GaP (gallium phosphide) [F4̄3m], N on P's site at the intrinsic stacking fault on (111), charge state 0, relative to its bulk site / PBEsol on rescaled r2SCAN geometries (VASP) (remark: not checked against measurements) / site energy E_site in hexagonal (ABA) stacking at a distance of 0.4 Å from the central plane of the fault in the anion-face direction 0.026 eV / relative energy of the site with local hexagonal stacking 2.8 Å from the fault midplane on the cation-face side 0.016 eV / site energy at 5.9 Å from the fault center toward the cation face (cubic stacking) 0.008 eV